Computed values

r²SCAN run on Th3In2C (Cmmm) finished: shear modulus G = 41 GPa, elastic modulus = 104 GPa
r²SCAN run on K2Pb2O3 (I213) finished: shear modulus G = 15 GPa, elastic modulus = 38 GPa
GGA-PBEsol run on Dy5Mg2 (I4/mmm) finished: shear modulus G = 21 GPa, elastic modulus = 53 GPa
r2SCAN+U run on monoclinic Cu(BrO₃)₂ (P2₁) finished: shear modulus G = 17 GPa, elastic modulus = 42 GPa